Calculated properties

| Compound | System | Method | Remark | Common logarithm of the reaction equilibrium constant at 25 °C |
|---|---|---|---|---|
| binding of neutral C6H6O2 to [Ti(OH)4(H2O)2] in water yielding [Ti(C6H4O2)(OH)2(H2O)2] and 2 H2O | ligand, in any protonation state: catecholate | LC-ωPBE-D3(BJ)/SMD//B3LYP-D4 with no outer waters | not checked against measurements, and ωB97M-V/SMD's mean absolute error on binding constants is 8.1 log units | 7.0 |
| [Hf(OH)4(H2O)2](aq) + C2H4O2(aq) = [Hf(C2H3O2)(OH)3(H2O)2](aq) + H2O | ligand, in any protonation state: acetate | DLPNO-CCSD(T)/CBS//B3LYP-D4 plus ωB97M-V/SMD solvation with no outer waters | not checked against measurements, and ωB97M-V/SMD's mean absolute error on binding constants is 8.1 log units | 5.0 |
| the aqueous equilibrium [Hf(OH)4(H2O)2] + C3H6O3 ⇌ [Hf(C3H4O3)(OH)2(H2O)3] + H2O | ligand, in any protonation state: L-lactate | PBE0-D3(BJ)/SMD//B3LYP-D4 with 12 explicit outer waters | not checked against measurements, and ωB97M-V/SMD's mean absolute error on binding constants is 1.8 log units | 8.3 |
| uptake of Cl⁻ and H⁺ by [Sn(OH)6]²⁻ in water to form [SnCl(OH)5]²⁻ with loss of H2O | - | ωB97M-V/C-PCM//B3LYP-D4 with no outer waters and a literature proton hydration energy | not checked against measurements, and ωB97M-V/SMD's mean absolute error on binding constants is 8.1 log units | 12.1 |
| [Ge(OH)4](aq) + C6H6O2(aq) = [Ge(C6H4O2)(OH)2(H2O)](aq) + H2O | ligand, in any protonation state: catecholate | ωB97M-V/C-PCM//B3LYP-D4 with no outer waters | not checked against measurements, and ωB97M-V/SMD's mean absolute error on binding constants is 8.1 log units | -1.8 |
| [Hf(C2H3O2)(OH)3(H2O)2](aq) + C2H4O2(aq) = [Hf(C2H3O2)2(OH)2(H2O)2](aq) + H2O | ligand, in any protonation state: acetate | PBE0-D3(BJ)/SMD//B3LYP-D4 with no outer waters | not checked against measurements, and ωB97M-V/SMD's mean absolute error on binding constants is 8.1 log units | 1.7 |
| the aqueous equilibrium [NbOCl(OH)2(H2O)2] + Cl⁻ + H⁺ ⇌ [NbOCl2(OH)(H2O)2] + H2O | - | PBE0-D3(BJ)/SMD//B3LYP-D4 with no outer waters and a literature proton hydration energy | not checked against measurements, and ωB97M-V/SMD's mean absolute error on binding constants is 8.1 log units | 6.9 |
| binding of neutral C10H16N2O8 to [Hf(OH)4(H2O)2] in water yielding [Hf(C10H12N2O8)(H2O)2] and 4 H2O | ligand, in any protonation state: ethylenediaminetetraacetate | r2SCAN-D4/SMD//B3LYP-D4 with 12 explicit outer waters | not checked against measurements, and ωB97M-V/SMD's mean absolute error on binding constants is 1.8 log units | 27.3 |